DFT results

| crystal | space group | system | functional | remark | result |
|---|---|---|---|---|---|
| InGa$_{3}$Al$_{2}$N$_{6}$ | P31m | (10$\bar{1}$0) surface, 9.6 Å thick film | HSE06 hybrid DFT | - | calculated smallest direct gap 3.131 eV |
| TiHf$_{2}$NbO$_{8}$ | Cmm2 | neutral Hf vacancy (V$_{Hf}$) (site 1 of 2), 24-atom host supercell, chemical potentials taken from the elemental phases | OFR2 | doubtful: it includes the strain energy of another functional's geometry | ΔE$_{f}$ 10.50 eV |